Simulation summary

When sodium on the aluminum site (Na_{Al}) in cubic IrAl (#221) is calculated with optB86b-vdW on r2SCAN geometries (remark: not checked against measurements; may not be converged with the cell's size), the heat of solution of sodium (references: bulk Na and bulk Al) is 1.82 eV. We ran RPBE ΔSCF on r2SCAN+rVV10 geometries on an N atom (bonded to 2 C and Si; one of 3 alike) of intact adsorbed SiH(NMe2)3 on adsorbate-free Co(0001) (at a coverage of 1.19/nm²) (remark: not checked against measurements; at best metastable, as a reacted form is lower; the hole is probably overscreened in this small cell) and found that its work-function-corrected N 1s BE shift (adsorbate-free surface Φ added) relative to N coordinated to 2 C and one Si in tris(dimethylamino)silane (TDMAS) vapor is 0.00 eV. We ran HSE06 on cobalt on the titanium site (Co_{Ti}) in anatase (TiO2) (charge 0, spin 1/2, about C2v symmetry, nucleus: Ti with 6 O at 1.92 to 2.00 Å, 3.03 Å from the atom with the most spin, mean of 2 alike) (remark: a lower, rearranged state exists) and found that its Voronoi spin population of the atom is 0.001 electrons, its s-projected spin magnetization within the atom's PAW sphere is 0.001 electrons, its site-projected net spin of p character (PAW sphere) is 0.001 electrons and its d-orbital spin population in the atom's PAW sphere is 0.001 electrons. When the band of the O-H stretch of hydrogen-bonded OH bonded to Si and Zr (one mode per cell) at the reacting site after the step O-SiMe3* + ZrCl4 → O-ZrCl3* + SiMe3Cl (earlier: SiMe3(NMe2) binds at O-H and loses NMe2 as HNMe2) on α-cristobalite SiO2(101) with 4.9 single silanols per nm² (1.6 nm² cell) is calculated with r2SCAN+rVV10 (remark: the product may have lower forms), the average bond length for the stretching mode is 0.976 Å, the Cartesian interatomic force constant along the bond is 43.6 eV/Å² and the H-bond length d(H···O) is 2.18 Å. We ran r2SCAN+rVV10 on a neutral Te atom on Si's site in Si(001)-(2×1):Br (surface cell area 2.36 nm²) and found that its average length of the bonds to the host lattice formed by tellurium in the topmost atomic plane is 2.72 Å, its mean distance from Te in the second atomic layer to its bonded host neighbours is 2.70 Å, its mean Te–host bond length in the third atomic layer (between the dimer rows) is 2.69 Å, its mean Te–host bond length at a layer-4 site between the dimer rows is 2.71 Å, its mean nearest-neighbour Te–host distance in the fourth atomic layer, below a dimer row is 2.65 Å and its average Te–host bond length for Te in the sixth atomic layer is 2.67 Å. We ran PBE0-D3(BJ)//ωB97X-D3(BJ) on the gas-phase protolysis Ru(OH)2Cl2 + H2O → Ru(OH)3Cl + HCl (remark: the same calculation in ωB97M-V missed its lab check on transition metals' reaction enthalpies) and found that its ΔrH(298 K) is 19.6 kJ/mol. When tin on the phosphorus site (Sn_{P}) in zinc-blende GaP (#216) (charge +1, spin 1, about C3v symmetry, nucleus: Sn with 4 Ga at 2.53 to 2.65 Å, part of the defect and with the most spin) is calculated with r2SCAN on HSE06 geometries (remark: the ground state is unsure), the Voronoi spin population of the atom is 0.508 electrons. When an ordered monolayer of the phosphonic acid C8H19O3P (R-PO(OH)2 → RPO3H* + ½ H2, R = octyl) on bare TiC(100) (3.06 molecules per nm², 2 per cell) is calculated with optB88-vdW on rev-vdW-DF2 geometries (remark: not checked against measurements; noisy by about 0.05 eV), the bare-surface work function Φ0 is 4.70 eV. When interstitial helium diffusion in orthorhombic TiSi2 (#63) (∥ [001], fastest axis) is calculated with r2SCAN+rVV10 + harmonic transition-state theory on rescaled r2SCAN geometries and vibrations (remark: not checked against measurements; the barrier within one plane is at rougher settings; most of the impurity would be trapped at vacancies, so a measured diffusivity would be lower; reaching this path from the most stable site may cost more), the common logarithm of the diffusion constant in m² s⁻¹ at 100 °C is -17.1, the common logarithm of the diffusion constant in m² s⁻¹ at 400 °C is -12.2, the common logarithm of the diffusion constant in m² s⁻¹ at 800 °C is -9.9, the activation energy for diffusion from the Arrhenius slope at 400 °C is 0.82 eV and the log10 of the diffusion pre-exponential factor D0 (m²/s) at 400 °C is -6.1. When the reaction O-H* + O-Ta(NMe2)4* → (O)2Ta(NMe2)3* + HNMe2 (later ligand exchange; following O-H* + Ta(NMe2)5 → O-Ta(NMe2)4* + HNMe2; the grafted Ta is bonded to two O of the surface) on hydroxylated monoclinic ZrO2 (001) with a bridging OH density of 7.5 nm⁻² (1.07 nm² surface cell) is calculated with r2SCAN+rVV10 (remark: this method missed its lab check on barriers; other bonds change too), the overall activation energy (maximum energy increase from any state to any later state, including desorption) is 0.65 eV. When F on C's site next to vanadium (V, which isn't a vacancy) on Si's site in 4H-SiC (P63mc) (4H polytype, charge +3, spin 1/2, on the quasi-cubic site of C and the quasi-cubic site of Si, about C1 symmetry, nucleus: Si with 4 C at 1.85 to 1.95 Å and 1 V at 2.58 Å, 2.58 Å from the atom with the most spin) is calculated with HSE06 (remark: the isotropic part lacks core polarization), the isotropic ²⁹Si hyperfine parameter A_iso is -14.1 MHz and the anisotropic part b of the silicon-29 hyperfine interaction (where A∥ = a + 2b) is 0.49 MHz. When an oxygen antisite on the nitrogen site complexed with boron on the silicon site (O_{N}–B_{Si}) in sinoite (Si2N2O) (charge-state-specific ground-state geometry) is calculated with HSEsol (remark: not checked against measurements), the lowest eigenvalue of the elastic dipole tensor in charge state 0 (positive for lattice expansion) is -13.5 eV, the intermediate eigenvalue of the elastic dipole tensor in charge state 0 (positive for lattice expansion) is -6.7 eV and the largest eigenvalue of the defect force-dipole tensor at charge 0 (positive when the defect expands the lattice) is 2.0 eV. We ran RPBE on r2SCAN geometries on vacancy-assisted antimony migration in tetragonal WSi2 (#139) (substitutional on the Si site, paired with a Si vacancy, chemical potentials limited by the elemental phases or spontaneous vacancy formation, competing compounds neglected) (remark: the same calculation in r2SCAN missed its lab check; may not be converged with the cell's size; diffusion in real samples may be far faster) and found that its W-rich activation energy for diffusion via equilibrium vacancies is 1.33 eV and its Si-rich activation energy for diffusion via equilibrium vacancies is 1.79 eV. We ran harmonic transition-state theory on optB88-vdW//rev-vdW-DF2 on the reaction Ru(C6H6)(chd)* → Ru(cyclo[CCHCHCHCHCH])(chd)* + H* on Al-terminated RuAl(100) precovered with 16.1 H per nm² (1.61 nm² cell, chd: 1,3-cyclohexadiene) (remark: the same calculation in rev-vdW-DF2 missed its lab check on clean surfaces' barriers; the barrier may be too high, as the path starts above the reactants' lowest state; any barrier to entering the layer is left out; may be too fast, as any rise to the separated fragments isn't counted) and found that its decadic logarithm of the reactive sticking coefficient at 300 °C in the absence of blocking by the layer is -0.6. We ran LAK on r2SCAN geometries on an In atom (bonded to 6 O; 3.68 Å from the defect) at an O vacancy with one H 2.1 Å away (charge -1; as H on metal; the missing O was bonded to 3 In; the metals nearest to the vacant site are In at 1.6 Å, In at 1.8 Å, In at 2.1 Å, In at 3.6 Å and In at 3.8 Å) in amorphous In2O3 (a-In2O3) (remark: such values missed their lab check, which had only other elements; a learned potential made the glass; it may ionize in a larger cell; metals trap two of the electrons, and in HSE06 such forms are almost never as stable as charge +1) and found that its C_Q (e²qQ/h) of ¹¹⁵In is 158 MHz. When an O atom (bonded to 1 In and 2 Zn; 2.71 Å from the defect) at an O vacancy (charge +2; the missing O was bonded to 1 Ga and 3 Zn; nearest metals Zn at 1.7 Å, Zn at 2.4 Å, Ga at 2.4 Å, Zn at 3.0 Å and Ga at 3.3 Å) in amorphous In-Ga-Zn-O (In:Ga:Zn = 1:1:2) is calculated with LAK on r2SCAN geometries (remark: such values missed their lab check; a learned potential made the glass; includes a lasting rearrangement of the glass), the ¹⁷O NMR quadrupolar coupling parameter C_Q is 3.44 MHz. When P solute substituting for Pt at the 60° dislocation with Burgers vector 1/2⟨110⟩ in cubic Pt (#225) (Burgers vector b = 1/2⟨110⟩, ξ = ⟨110⟩, glide on (111), linear defect density of 1 per 8.3 Å) is calculated with PBEsol, the P nearest-neighbour distance in bulk is 2.33 Å and the Löwdin atomic charge on P (bulk) is -0.09 e. We ran PBEsol ΔSCF on r2SCAN+rVV10 geometries on a surface Zn atom (bonded to 5 O; 1.1 Å below the adsorbate-free surface's top heavy atom) beside intact adsorbed N2H4 on hydroxylated wurtzite ZnO(0001), with 5.6 bridging OH per nm² (coverage 0.92 per nm²) (remark: the slab has an unscreened polarization field; the slab's own field lowers the top's lines by roughly 0.2 eV against the substrate's; its calibration, in a metal, may not carry over; a bond of the surface opens) and found that its Zn 2p3/2 BE (vs. E_vac of the adsorbate-free surface, one-point calibration to experiment) is 1024.17 eV. We ran r2SCAN+rVV10 on a free-standing (011) film of 8 cation layers cut from polar orthorhombic (Pca21) Hf0.5Zr0.5O2 (polar axis c, Hf and Zr in alternate planes, with 1 × (O replaced by NH) on each face per 37 Å² cell) (remark: not checked against measurements; it may have no barrier to the lower form; only metastable) and found that its percentage change from bulk in the separation of cation layers 7 and 8 (labelled from the positively polarised face) is -13.3 %. We ran r2SCAN ΔSCF on r2SCAN+rVV10 geometries on a Sb atom (bonded to 3 Cu of the surface) of reacted SbI3 (split into Sb (on Cu) and 3 × I (on Cu)) on bare Cu(111) (coverage 1.14 per nm²) (remark: not checked against measurements; other products may be lower) and found that its XPS chemical shift of Sb 3d5/2 vs. Sb bonded to 3 I in SbI3(g) (adsorbate-free surface work function added) is -4.79 eV, its initial-state Sb 3d5/2 binding energy shift (vs. Sb bound to 3 I in gaseous SbI3, work function of the adsorbate-free surface added) is -1.84 eV and its final-state (FS) term of the Sb 3d5/2 CLS (ref. Sb bound to 3 I in SbI3 gas, adsorbate-free surface WF added) is -2.95 eV. When a surface Hf atom (bonded to 6 O, and to N of the adsorbate; 1.3 Å below the adsorbate-free surface's top heavy atom) beside intact adsorbed NMe3 on pristine monoclinic HfO2(-111) (at a coverage of 0.76/nm²) is calculated with r2SCAN on r2SCAN+rVV10 geometries, the ground-state partial charge on Hf from Bader analysis is 2.62 e and the net Bader charge of the core-ionized hafnium atom, core-hole charge included is 2.75 e. When Nb_Si in δ-Ni2Si(100) (Ni termination, depth 3.1 Å) (lattice constants ordered b < a < c) is calculated with BEEF-vdW on rescaled rev-vdW-DF2 geometries (remark: the same calculation in rev-vdW-DF2 missed its lab check on pure metals; reference state: metastable, as a structure with a displaced host atom lies lower), the E_seg (vs. equivalent site 3.5 Å deep, negative when this site is preferred) is -0.07 eV. We ran G0W0@ωB97X-D3(BJ)//ωB97X-D3(BJ) on gaseous Si(iPr)F3 (name: trifluoro(isopropyl)silane) and found that its ionisation energy of occupied level 7, counted from the highest, degenerate levels grouped is 15.9 eV, its ionisation energy of occupied level 8, counted from the highest, degenerate levels grouped is 16.4 eV, its ionisation energy of occupied level 9, counted from the highest, degenerate levels grouped is 16.5 eV, its ionisation energy of occupied level 10, counted from the highest, degenerate levels grouped is 16.6 eV, its ionisation energy of occupied level 11, counted from the highest, degenerate levels grouped is 17.4 eV and its ionisation energy of occupied level 12, counted from the highest, degenerate levels grouped is 18.1 eV. We ran HSE06 on r2SCAN+rVV10 geometries on Hf0.5Zr0.5O2 (polar orthorhombic, No. 29) doped with Mg and Nb on 6.25% and 12.5% of the cation sites respectively (fully relaxed at zero stress, one Hf13Zr13Nb4Mg2O64 special quasirandom structure, uniform switching path that exchanges the polar and spacer layers) (remark: not checked against measurements) and found that its activation barrier for ferroelectric switching is 35.9 meV per formula unit. When the reaction Al(CH3CH(CH2)CH3)3Cl* + Ni(tmeda)Cl* → Ni(CH3CH(CH2)CH3)(tmeda)Cl* + Al(CH3CH(CH2)CH3)2Cl* on Al-terminated Ni2Al3(10-11) (tmeda: tetramethylethylenediamine) is calculated with r2SCAN+rVV10//rev-vdW-DF2 (remark: this method puts whole depositions too far uphill; may include the slab's own magnetism), the ΔEr (each adsorbed species calculated separately) is 2.56 eV. We ran PBEsol (partly with r2SCAN force constants) + T-matrix and Boltzmann transport on an oxygen interstitial defect (O_{i}) in cubic AlSb (#216) (uncharged) (remark: the same calculation in r2SCAN missed its lab check; from a small supercell, whose images affect the defect strongly; rough, as an atom is too loosely held to be harmonic) and found that its lattice thermal conductivity at room temperature for a defect concentration of 1 × 10¹⁷ cm⁻³ is 40.7 W/mK, its kL (300 K, defect conc. 1e18 cm⁻³) is 40.1 W/mK, its lattice thermal conductivity at room temperature for a defect concentration of 1 × 10¹⁹ cm⁻³ is 36.0 W/mK, its lattice heat conductivity for 1 × 10²⁰ defects per cubic centimetre at room temperature is 22.2 W/mK and its lattice thermal conductivity at room temperature for a defect concentration of 1 × 10²¹ cm⁻³ is 8.67 W/mK. When the reaction Al(C2H5)3* → Al(C2H5)2* + C2H5* on Al-terminated θ-CuAl2(001) precovered with 2.2 Me-amd per nm² (1.83 nm² cell, Me-amd: N,N'-dimethylacetamidinate) is calculated with harmonic transition-state theory on optB88-vdW//rev-vdW-DF2 (remark: the same calculation in rev-vdW-DF2 missed its lab check on clean surfaces' barriers; the surface itself rearranges; the layer has a lower arrangement that the search missed; the barrier may be too high, as the path starts above the reactants' lowest state; the saddle has no imaginary mode on a rigid slab; the layer rearranges into a higher form than its reference, and a lower one may exist; may be too fast, as any rise to the separated fragments isn't counted), the log₁₀ of the forward rate constant kf (s⁻¹) at 200 °C is 3.1, the log₁₀ of the forward rate constant kf (s⁻¹) at 300 °C is 4.5 and the log₁₀ of the forward rate constant kf (s⁻¹) at 400 °C is 5.4. When an As dangling bond (backed by two Ga) with added NH2 near the interface of Al2O3 on As-terminated GaAs(001) (0.7 Å beneath the top (001) surface of GaAs, As-terminated, in contact with Al2O3, interface 1) is calculated with HSE06 (remark: one site in one model; the site was built around H, so may be tight; a lower structure may be missing; the passivant also bonds to other atoms; a nearby site is lower; a lower state of another sort isn't counted; not checked against measurements), the passivation reaction energy (negative if exothermic) exchanging atoms with N2 molecules and H2 molecules at a Fermi level at mid-gap of GaAs is -0.79 eV and the passivation reaction energy (negative if exothermic) from NH3, releasing 1/2 H2, Fermi level at mid-gap of GaAs is 0.32 eV. When chd ligand loss on Ru(0001) (RuO(chd)* → RuO* + chd*) (chd: 1,3-cyclohexadiene) is calculated with harmonic transition-state theory on rev-vdW-DF2 (remark: this method missed its lab check on barriers; the barrier may be too low, as DFT didn't follow the whole path), the lg(k_rev/s⁻¹) at 300 °C, site-normalised, unit coverages is 5.7. When the reaction of In(CH3)2Cl with HCl to form In(CH3)Cl2 and CH4 in the gas phase is calculated with CCSD(T)//ωB97X-D3(BJ) (remark: the same calculation in ωB97M-V missed its lab check on activation energies; its basis overbinds saddles with such heavy atoms, so the barrier is probably too low), the enthalpy of the singlet transition state relative to the separated reactants at 298 K is 37.5 kJ/mol. When an isolated Ta adatom on Ir(111) under 3% biaxial compressive strain is calculated with r2SCAN+rVV10, the shortest interatomic distance to Ir at the equilibrium adsorption site (lowest in energy) is 2.38 Å, the adatom height at the lowest-energy site, relative to the outermost atom of the clean surface is 1.93 Å, the q_Bader at the most stable adsorption site is 1.22 e, the abs(ms) of the adatom from Hirshfeld partitioning, lowest-energy adsorption site is 0.00 μB and the hcp versus fcc hollow energy difference, hcp minus fcc is -0.176 eV. We ran r²SCAN on a Zn atom (neighbours O at 1.92, 1.95, 2.02 and 2.11 Å; nearest metal Ga at 2.83 Å; 3.29 Å from the defect) at an O vacancy (charge +2; the missing O was bonded to 3 Ga; nearest metals Ga at 1.8 Å, Ga at 1.8 Å, Ga at 2.3 Å, Zn at 3.3 Å and Zn at 3.4 Å) in amorphous GaZnO_x (Ga/Zn = 1/1) (remark: not checked against measurements; a learned potential made the glass; includes a lasting rearrangement of the glass; without the cell's charged background, about 0.2 eV higher per unit of positive charge; with the core hole its sign may differ) and found that its initial-state Zn 1s core-level shift (CLS) from the mean Zn binding energy in the defect-free film is 0.48 eV and its initial-state Zn 1s core-level shift (CLS) from the same atom's binding energy in the pristine structure is 0.48 eV.